{"formula": "Mg2SeTe", "sg": "R-3m", "xc": "r2SCAN meta-GGA", "formation energy [eV/atom]": -1.19}
{"formula": "WRu3In2", "sg": "P4/mmm", "xc": "HSE06 hybrid DFT", "formation energy [eV/atom]": -0.10}
{"formula": "TiMo5", "sg": "Cmmm", "xc": "HSE06 hybrid DFT", "formation energy [eV/atom]": -0.09}
{"formula": "ScIr2NiB", "sg": "P4/mmm", "xc": "GGA-PBEsol", "formation energy [eV/atom]": -0.63}